m-ZrO₂, N on the O site next to H at an interstitial site (N_O–Hᵢ), charge +1, spin 1/2, on the O site with 3 Zr at a mean 2.09 Å, about C1 symmetry, nucleus: Zr with 6 O at 2.10 to 2.22 Å, 1 N at 2.22 Å and 1 H at 2.38 Å, 2.22 Å from the atom with the most spin; HSE06 (remark: this charge is never the stable one; the sign means little, as η is near 1); quadrupole coupling eQVzz/h of ⁹¹Zr 15.1 MHz; field-gradient asymmetry η 0.93